reaction AlH2(EtCp)* → AlH2* + (EtCp)* on Al-terminated NiAl(100) | rev-vdW-DF2 (remark: this method missed its lab check; an adsorbate's ring lies on the surface, and has nearly left its metal; the barrier may be far too high, as the top wasn't joined to the reactant; no saddle, as the path falls straight to the products) | energy of the proposed path's top above the adsorbed reactant: 0.31 eV